Calculated properties

rhodium monosilicide (Pnma, no. 62), interstitial Br (Br_i), preferred site, Br chemical potential from Br2(g) by RPBE on rescaled r²SCAN geometries (remark: not checked against measurements; the lowest interstitial has a host atom off its site, which may take a high barrier to reach; the small cell strains the interstitial, raising its energy) => dissolution energy neglecting zero-point vibrations 5.74 eV, heat of solution with the ZPE correction calculated in r2SCAN 5.76 eV
titanium disilicide (Cmcm, no. 63), Sn atom occupying a Si lattice site (SnSi), lowest-energy inequivalent site by optB86b-vdW on r²SCAN geometries (remark: not checked against measurements) => dissolution energy of Sn with elemental bulk Sn and Si as reference states 1.33 eV
molybdenum hemicarbide (Pbcn, no. 60), Sc atom occupying a Mo lattice site (ScMo) by r2SCAN meta-GGA (remark: not checked against measurements) => dissolution energy of Sc with elemental bulk Sc and Mo as reference states -1.08 eV
vanadium(III) nitride (P-6m2, no. 187), Sn atom occupying a vanadium lattice site (Sn_V), rich limits from the elemental reference phases or the onset of spontaneous vacancy formation, neglecting secondary compound phases by RPBE on r²SCAN geometries (remark: not checked against measurements) => dissolution energy of Sn from bulk Sn (V-rich) 6.50 eV, dissolution energy of Sn from bulk Sn (N-rich) 4.56 eV
TaSi2 (P6222), Zr on Ta's site by optB86b-vdW on r²SCAN geometries (remark: not checked against measurements) => dissolution energy of Zr with elemental bulk Zr and Ta as reference states -0.27 eV
Ta4N5 (I4/m), B trapped at a vacancy of Ta, B next to 3 N, including the vacancy's formation, B taken from B2H6 with release of H2, removed Ta referred to the pure element by RPBE on rescaled r²SCAN geometries (remark: not checked against measurements) => dissolution energy neglecting zero-point vibrations 2.83 eV, heat of solution with the ZPE correction calculated in r2SCAN 2.54 eV
NbSi2 (P6222), Ca on Nb's site by RPBE on r²SCAN geometries (remark: not checked against measurements) => dissolution energy of Ca with elemental bulk Ca and Nb as reference states 3.14 eV
additional nickel atom in the amorphous WO3 matrix, q = +2 e, Fermi level in mid-gap, arithmetic mean over the global-minimum sites of the cells by PBEsol on r²SCAN geometries (remark: not checked against measurements; a learned potential made the glass; the glass settled further in some cells) => dissolution energy relative to bulk Ni -1.23 eV, formation energy with μ_Ni set to the energy of an isolated Ni atom -6.69 eV
intermetallic ScAl (Pm-3m, no. 221), Li atom occupying a Sc lattice site (LiSc), rich limits from the elemental reference phases or the onset of spontaneous vacancy formation, neglecting secondary compound phases by RPBE on r²SCAN geometries (remark: not checked against measurements) => dissolution energy of Li from bulk Li (Sc-rich) 0.44 eV, dissolution energy of Li from bulk Li (Al-rich) -0.43 eV
zirconium boride (P6/mmm, no. 191), Os atom occupying a Zr lattice site (OsZr), rich limits from the elemental reference phases or the onset of spontaneous vacancy formation, neglecting secondary compound phases by r2SCAN meta-GGA (remark: not checked against measurements; may not be converged with the cell's size) => dissolution energy of Os from bulk Os (Zr-rich) 5.34 eV, dissolution energy of Os from bulk Os (B-rich) 2.14 eV
zirconium(IV) carbide (Fm-3m, no. 225), Sc atom occupying a Zr lattice site (ScZr) by optB86b-vdW on r²SCAN geometries (remark: not checked against measurements) => dissolution energy of Sc with elemental bulk Sc and Zr as reference states 0.93 eV
tungsten hemicarbide (P-31m, no. 162), Sn atom occupying a W lattice site (SnW), rich limits from the elemental reference phases or the onset of spontaneous vacancy formation, neglecting secondary compound phases by optB86b-vdW on r²SCAN geometries (remark: not checked against measurements) => dissolution energy of Sn from bulk Sn (W-rich) 3.39 eV, dissolution energy of Sn from bulk Sn (C-rich) 3.31 eV
zirconium disilicide (Cmcm, no. 63), Nb atom occupying a Si lattice site (NbSi), lowest of the nonequivalent sites, elemental-reference or zero-vacancy-energy bounds for the rich limits, equilibrium with other compounds disregarded by PBEsol on r²SCAN geometries (remark: not checked against measurements) => dissolution energy of Nb from bulk Nb (Zr-rich) 0.50 eV, dissolution energy of Nb from bulk Nb (Si-rich) 1.63 eV
NbB2 (P6/mmm), interstitial Mg by r2SCAN meta-GGA (remark: not checked against measurements; the ideal crystal is unstable in this method; it pushes an atom of B off its site) => dissolution energy of Mg, referenced to bulk Mg 9.59 eV
an extra Y atom in amorphous Ti38B25N37, relaxed from the largest voids, mean over sites by RPBE on r²SCAN geometries (remark: not checked against measurements; a learned potential made the glass) => dissolution energy relative to bulk Y -0.90 eV
one extra Ir atom in a BPSG network with three B and two P to every 14 Si, q = -1 e, Fermi level in mid-gap, arithmetic mean over the global-minimum sites of the cells by HSE06 on r²SCAN geometries (remark: not checked against measurements; the glass is a bond-switching model) => formation energy with μ_Ir set to the energy of an isolated Ir atom -1.09 eV
hafnium metal (P6_3/mmc, no. 194), substitutional Ag (AgHf) by optB86b-vdW on r²SCAN geometries (remark: not checked against measurements) => dissolution energy of Ag, referenced to bulk Ag 0.26 eV
Ru (P63/mmc), S trapped at a vacancy, S next to 9 Ru, including the vacancy's formation, S taken from S2 gas by r2SCAN meta-GGA (remark: not checked against measurements) => dissolution energy neglecting zero-point vibrations 1.27 eV, E_sol (with ZPE) 1.28 eV
vanadium aluminium carbide (P6_3/mmc, no. 194), Pt atom occupying an Al lattice site (Pt_Al) by PBEsol on r²SCAN geometries (remark: not checked against measurements) => dissolution energy of Pt with elemental bulk Pt and Al as reference states -0.41 eV
Al3Sc (Pm-3m), Bi on Al's site, rich limits set by the pure elements or spontaneous vacancies, ignoring other compounds by RPBE on r²SCAN geometries (remark: not checked against measurements) => dissolution energy of Bi from bulk Bi (Al-rich) 1.71 eV, dissolution energy of Bi from bulk Bi (Sc-rich) 1.12 eV
amorphous Al3O3N, one N2 molecule, at one cell's lowest site, centred 2.08 Å from the nearest atom of the undisturbed glass, closest contact N to O 2.34 Å by PBE0-D3(BJ) on r²SCAN+rVV10 geometries (remark: not checked against measurements; a learned potential made the glass; for the intact gas, which may also react with the glass) => solution energy (relative to the free gas, negative if bound) 1.80 eV
an extra Co atom in hydrogenated amorphous silicon carbonitride (SiCN:H) with 21% H, charge +2, Fermi level at mid-gap, mean over cells' lowest sites by HSE06 on r²SCAN geometries (remark: not checked against measurements; the glass is a bond-switching model; the guest binds to a flaw of the glass in some cells; the glass settled further in some cells) => formation energy with μ_Co set to the energy of an isolated Co atom -1.43 eV
zirconium(III) nitride (Fm-3m, no. 225), interstitial Sb (Sb_i) by PBEsol on r²SCAN geometries (remark: not checked against measurements; it pushes an atom of N off its site) => dissolution energy of Sb, referenced to bulk Sb 12.24 eV
one Ge interstitial in hydrogenated amorphous silicon carbide, a-SiC:H, at 42% H, q = +2 e, Fermi level in mid-gap, arithmetic mean over the global-minimum sites of the cells by DD-PBE0 on r²SCAN geometries (remark: not checked against measurements; the glass is a bond-switching model) => formation energy with μ_Ge set to the energy of an isolated Ge atom 0.38 eV
Ag (Fm-3m), W on Ag's site by r2SCAN meta-GGA (remark: not checked against measurements) => dissolution energy of W, referenced to bulk W 3.61 eV
Ta2C (P-3m1), Sb on C's site by r2SCAN meta-GGA (remark: not checked against measurements) => solution energy of Sb relative to bulk Sb and diamond 9.15 eV
additional molybdenum atom in the amorphous As2Se3 matrix, defect charge 0, energetically preferred site of each cell, arithmetic mean over cells by r²SCAN+rVV10 on r²SCAN geometries (remark: not checked against measurements; a learned potential made the glass; the guest binds to a flaw of the glass in some cells; the glass settled further in some cells) => dissolution energy relative to bulk Mo -0.22 eV, formation energy with μ_Mo set to the energy of an isolated Mo atom -6.21 eV
additional yttrium atom in the amorphous Ta2O5 matrix, q = +3 e, Fermi level in mid-gap, arithmetic mean over the global-minimum sites of the cells by HSE06 on r²SCAN geometries (remark: not checked against measurements; a learned potential made the glass) => formation energy with μ_Y set to the energy of an isolated Y atom -11.83 eV
trinickel silicide (Pm-3m, no. 221), Ca atom occupying a Ni lattice site (CaNi), rich limits from the elemental reference phases or the onset of spontaneous vacancy formation, neglecting secondary compound phases by PBEsol on r²SCAN geometries (remark: not checked against measurements) => dissolution energy of Ca from bulk Ca (Ni-rich) 3.09 eV, dissolution energy of Ca from bulk Ca (Si-rich) 2.39 eV
niobium(III) nitride (P-6m2, no. 187), Ga atom occupying a Nb lattice site (GaNb), rich limits from the elemental reference phases or the onset of spontaneous vacancy formation, neglecting secondary compound phases by PBEsol on r²SCAN geometries (remark: not checked against measurements) => dissolution energy of Ga from bulk Ga (Nb-rich) 4.01 eV, dissolution energy of Ga from bulk Ga (N-rich) 1.35 eV
IrAl (Pm-3m), Na on Ir's site by RPBE on r²SCAN geometries (remark: not checked against measurements) => dissolution energy of Na with elemental bulk Na and Ir as reference states 2.81 eV
niobium trialuminide (I4/mmm, no. 139), interstitial S (S_i), lowest-energy site, S coordinated by 3 Al and 2 Nb, S from H2S with H2 as by-product by PBEsol on rescaled r²SCAN geometries (remark: not checked against measurements) => dissolution energy neglecting zero-point vibrations 3.61 eV, heat of solution with the ZPE correction calculated in r2SCAN 3.55 eV